{"compound": "SnSi9", "space_group": "I-4", "system": "V_Sn (q = 0), supercell size: 40 atoms", "method": "DFT (PBEsol)", "remark": "doubtful: the moment doesn't fit the electron count, so bands are partly filled on this k-mesh", "total spin magnetic moment of the cell [Bohr magnetons]": 1.749, "highest spin moment of any atom [Bohr magnetons]": 0.106}
{"compound": "La2InGaO6", "space_group": "C2/m", "method": "DFT (PBEsol)", "remark": "doubtful: the cell and its end members may not have kept one structure", "ΔE_mix vs. Imma LaInO3 and Imma LaGaO3 [meV per atom]": 12.59}
{"compound": "Cr4NiGaS8", "space_group": "I-4m2", "system": "Bi_S (next to 3 Cr and 1 Ni), substituted fraction x = 1/16", "method": "hybrid DFT (HSE06)", "remark": "doubtful", "total spin magnetic moment of the cell [Bohr magnetons]": 20.95, "highest spin moment of any atom [Bohr magnetons]": 3.029}
{"compound": "Ti4C2SSe", "space_group": "P-6m2", "method": "DFT (LDA)", "D(E) averaged from about 0.4 eV below to about 0.4 eV above EF [states/eV per atom]": 0.320}